Calculated properties

- SrSc$_5$Al$_3$ (P6$_3$/mcm, #193): DFT (r2SCAN) average QTAIM charge of Sr 1.01 e, average QTAIM charge of Sc 1.20 e, average QTAIM charge of Al -2.34 e